First-principles data

[r2SCAN molecular dynamics] bare W(100), one impact of a neutral 15 eV He atom, incident along the normal, on a line that passes 1.08 Å from W at the top and 1.44 Å from W 1.5 Å below the top, slab at 0 K, depths below the host's highest atom, negative above it (remark: one trajectory, not a mean): distance from the projectile to its nearest atom (at 16.4 fs) = 1.51 Å, distance from the projectile to its nearest atom (at 19.9 fs) = 1.36 Å, distance from the projectile to its nearest atom (at 28.6 fs) = 1.20 Å, distance from the projectile to its nearest atom (at 32.7 fs) = 1.58 Å, distance from the projectile to its nearest atom (at 41.2 fs) = 2.62 Å, distance from the projectile to its nearest atom (at 46.5 fs) = 3.75 Å